Calculated properties

aqueous equilibrium [Ce(NH3)(H2O)8]⁴⁺ ⇌ [Ce(NH3)(OH)(H2O)7]³⁺ + H⁺ / PBE0-D3(BJ)/SMD//B3LYP-D4 with no outer waters and a literature proton hydration energy (remark: the same calculation in ωB97M-V/SMD missed its lab check; the method's mean absolute error on like measurements is 4.1 log units) / pKa value at 25 °C -7.1